r2SCAN molecular dynamics run on m-HfO2(001), bare and reconstructed, then with O replaced by 2 F at 2.8 per nm², recoil ejection of Hf from the surface, kick along the outward normal to the Hf atom, which has 4 Hf-O and 2 Hf-F bonds to the surface and lies 1.21 Å below the highest atom, 1.06 nm² cell at 0 K, one trajectory after a recoil of 17.24 eV, the departing fragment being the kicked atoms with any ligands that hung on them, less any that have broken away finished: force pulling the departing fragment back (at 145.09 fs) = 0.94 eV/Å, force pulling the departing fragment back (at 188.08 fs) = 5.03 eV/Å